First-principles data

We ran DFT-r2SCAN on SrCuAlSe3 in P21/m and found that its B/G ratio is 1.76, its longitudinal speed of sound is 4.34 km/s, its transverse wave speed cT is 2.47 km/s, its vm is 2.74 km/s, its Debye temp. is 290 K and its minimum lattice thermal conductivity is 0.65 W/m-K.